DFT results

We ran BLYP on TiNbMoRu₄Ag in P4mm (2 + 2 superlattice) (remark: doubtful: it includes the strain energy of another functional's geometry) and found that its E_f is -0.09 eV/atom.